1. Ba4ZnGa12Ge4P6 [I-43m]: DFT-HSE06 calculated energy gap 1.10 eV
2. Al₃Cu₂La [No. 191]: DFT-r2SCAN average volume per atom 17.6 Å³ per atom
3. AsTe₃Tl₃ [No. 198]: DFT-HSE06 calculated smallest valence-to-conduction band separation at the same k-point 1.14 eV
4. Bi₆HfTe₂ [No. 164]: r²SCAN+D4 total magnetic moment per atom 0.00 μB per atom
5. Cu₂Mn [No. 139]: DFT-r2SCAN average volume per atom 12.5 Å³ per atom
6. IrZnGa2 [P42/mnm]: DFT-r2SCAN total magnetic moment per atom 0.00 μB per atom
7. Mg₄N₆O₆Si₆Te [No. 215]: first-order quasi-harmonic phonons in HSE06 (with r²SCAN's k-mesh correction) vibrationally corrected HSE06 volume V at T = 300 K 13.83 Å³ per atom, proportion of the positive thermal expansion contribution cancelled by negative-Grüneisen phonons at 300 K in HSE06 10 %
8. AlPtSc [No. 63]: DFT-r2SCAN minimum over directions of the r2SCAN phonon-limited resistivity ρ at 300 K 22.14 micro-ohm cm, resistivity ratio of the least conductive to the most conductive direction at the r2SCAN level 1.65, r2SCAN electron-phonon resistivity at 77 K in the Ziman approximation 4.47 micro-ohm cm, phonon-limited (1/ρ)(dρ/dT) at T = 300 K from r2SCAN 0.365 % per K, r2SCAN Drude scattering time τ at 300 K 9.6 fs, intraband plasma energy at the r2SCAN level 4.25 eV